DFT results

[r2SCAN + T-matrix and Boltzmann transport] diamond cubic Si, N in an interstitial position, neutral, 1 unpaired electron, 1e20 defects/cm³ (remark: this method missed its lab check; leaves out scattering by the defect's spin or reorientation): mean phonon-defect scattering rate from the force-constant change alone (1 THz) = 0.045 ns⁻¹, mean phonon-defect scattering rate from the force-constant change alone (1.5 THz) = 0.26 ns⁻¹, mean phonon-defect scattering rate from the force-constant change alone (2 THz) = 1.0 ns⁻¹, mean phonon-defect scattering rate from the force-constant change alone (3 THz) = 24 ns⁻¹, mean phonon-defect scattering rate from the force-constant change alone (4 THz) = 98 ns⁻¹, mean phonon-defect scattering rate from the force-constant change alone (6 THz) = 92 ns⁻¹
[HSE06 (partly with r2SCAN force constants) + T-matrix and Boltzmann transport] 4H-SiC, substitutional Ca impurity at the Si site, 4H polytype, quasi-cubic (k) Si site, charge +1, 3 unpaired electrons, no free-carrier scattering, 1e20 defects/cm³ (remark: the same calculation in r2SCAN missed its lab check on dopants that give free carriers; the defect's scattering is probably a little low; leaves out scattering by the defect's spin or reorientation; from a small supercell, whose images affect the defect strongly): mean phonon-defect scattering rate from the force-constant change alone (2 THz) = 1.4 ns⁻¹, mean phonon-defect scattering rate from the force-constant change alone (3 THz) = 12 ns⁻¹, mean phonon-defect scattering rate from the force-constant change alone (4 THz) = 180 ns⁻¹, mean phonon-defect scattering rate from the force-constant change alone (6 THz) = 150 ns⁻¹, mean phonon-defect scattering rate from the force-constant change alone (8 THz) = 100 ns⁻¹, mean phonon-defect scattering rate from the force-constant change alone (12 THz) = 97 ns⁻¹
[PBEsol (partly with r2SCAN force constants) + T-matrix and Boltzmann transport] diamond-cubic Ge (Fd-3m), interstitial Au, charge +1, no free-carrier scattering, 1e20 defects/cm³ (remark: the same calculation in r2SCAN missed its lab check on dopants that give free carriers; the host's gap nearly or wholly closes in this functional; rough, as an atom is too loosely held to be harmonic; sensitive to a small gap between the defect's levels): mean phonon-defect scattering rate from the force-constant change alone (0.5 THz) = 0.073 ns⁻¹, mean phonon-defect scattering rate from the force-constant change alone (1 THz) = 1.9 ns⁻¹, mean phonon-defect scattering rate from the force-constant change alone (1.5 THz) = 110 ns⁻¹, mean phonon-defect scattering rate from the force-constant change alone (2 THz) = 95 ns⁻¹, mean phonon-defect scattering rate from the force-constant change alone (3 THz) = 75 ns⁻¹, mean phonon-defect scattering rate from the force-constant change alone (4 THz) = 170 ns⁻¹
[PBEsol (partly with r2SCAN force constants) + T-matrix and Boltzmann transport] cubic BAs (F-43m), N in an interstitial position, charge -1, no free-carrier scattering, 1e20 defects/cm³ (remark: the same calculation in r2SCAN missed its lab check on dopants that give free carriers; from a small supercell, whose images affect the defect strongly; rough, as an atom is too loosely held to be harmonic; rough, as it relaxed to another structure than r2SCAN's; that move may be an artifact of one k-point; rough, as its distortion may be an artifact of one k-point): mean phonon-defect scattering rate from the force-constant change alone (1.5 THz) = 0.12 ns⁻¹, mean phonon-defect scattering rate from the force-constant change alone (2 THz) = 0.48 ns⁻¹, mean phonon-defect scattering rate from the force-constant change alone (3 THz) = 21 ns⁻¹, mean phonon-defect scattering rate from the force-constant change alone (4 THz) = 50 ns⁻¹, mean phonon-defect scattering rate from the force-constant change alone (6 THz) = 35 ns⁻¹, mean phonon-defect scattering rate from the force-constant change alone (8 THz) = 34 ns⁻¹
[PBEsol (partly with r2SCAN force constants) + T-matrix and Boltzmann transport] wurtzite GaN (P63mc), Zn in an interstitial position, charge +2, no free-carrier scattering, 1e20 defects/cm³ (remark: the same calculation in r2SCAN missed its lab check on dopants that give free carriers; the defect's scattering is probably a little low): mean phonon-defect scattering rate from the force-constant change alone (1 THz) = 0.077 ns⁻¹, mean phonon-defect scattering rate from the force-constant change alone (1.5 THz) = 0.47 ns⁻¹, mean phonon-defect scattering rate from the force-constant change alone (2 THz) = 1.9 ns⁻¹, mean phonon-defect scattering rate from the force-constant change alone (3 THz) = 22 ns⁻¹, mean phonon-defect scattering rate from the force-constant change alone (4 THz) = 120 ns⁻¹, mean phonon-defect scattering rate from the force-constant change alone (6 THz) = 120 ns⁻¹
[r2SCAN + T-matrix and Boltzmann transport] wurtzite AlN (P63mc), substitutional Er impurity at the Al site, neutral, 1e20 defects/cm³ (remark: this method missed its lab check): mean phonon-defect scattering rate from the force-constant change alone (2 THz) = 0.60 ns⁻¹, mean phonon-defect scattering rate from the force-constant change alone (3 THz) = 3.8 ns⁻¹, mean phonon-defect scattering rate from the force-constant change alone (4 THz) = 18 ns⁻¹, mean phonon-defect scattering rate from the force-constant change alone (6 THz) = 180 ns⁻¹, mean phonon-defect scattering rate from the force-constant change alone (8 THz) = 81 ns⁻¹, mean phonon-defect scattering rate from the force-constant change alone (12 THz) = 25 ns⁻¹
[HSE06 (partly with r2SCAN force constants) + T-matrix and Boltzmann transport] β-Ga2O3, substitutional P impurity at the O site, threefold (two tetrahedral Ga neighbors) O site, charge +1, P relaxed off the site, no free-carrier scattering, 1e20 defects/cm³ (remark: the same calculation in r2SCAN missed its lab check on dopants that give free carriers; the defect's scattering is probably a little low; the longest shear waves are probably too slow): mean phonon-defect scattering rate from the force-constant change alone (1 THz) = 0.34 ns⁻¹
[PBEsol (partly with r2SCAN force constants) + T-matrix and Boltzmann transport] zinc-blende Ge0.5Si0.5, substitutional Pd impurity at the Ge site, ordered model, neutral, 1e20 defects/cm³ (remark: the same calculation in r2SCAN missed its lab check; rough, as its electronic state depends on the k-points; the real, disordered material conducts heat much less well; the force constants are rough): mean phonon-defect scattering rate from the force-constant change alone (0.5 THz) = 1.0 ns⁻¹, mean phonon-defect scattering rate from the force-constant change alone (1 THz) = 150 ns⁻¹, mean phonon-defect scattering rate from the force-constant change alone (1.5 THz) = 71 ns⁻¹, mean phonon-defect scattering rate from the force-constant change alone (2 THz) = 91 ns⁻¹, mean phonon-defect scattering rate from the force-constant change alone (3 THz) = 89 ns⁻¹, mean phonon-defect scattering rate from the force-constant change alone (4 THz) = 69 ns⁻¹